Ba2CaSe2F2 (space group P-4m2) by GLLB-SC (remark: doubtful) -> mh* (harmonic average over directions) 1.272 m0